Calculated properties

At the RPBE on r2SCAN geometries level, Mo dissolved in Al3Ru2 [#139] (rich limits set by the pure elements or spontaneous vacancies, ignoring other compounds) (remark: the same calculation in r2SCAN missed its lab check; this route is in doubt) shows an equilibrium Ea for Ru-vacancy-assisted diffusion from the ground-state site, Ru-rich of 6.88 eV and an activation energy for Ru-vacancy-mediated diffusion at equilibrium under Al-rich conditions, referenced to the most stable site of 3.36 eV. According to r2SCAN, Ta dissolved in ruthenium monosilicide [#221] (rich limits set by the pure elements or spontaneous vacancies, ignoring other compounds) (remark: this method missed its lab check; this route is in doubt) has an equilibrium Ea for Ru-vacancy-assisted diffusion from the ground-state site, Ru-rich of 4.85 eV and an activation energy for Ru-vacancy-mediated diffusion at equilibrium under Si-rich conditions, referenced to the most stable site of 4.11 eV.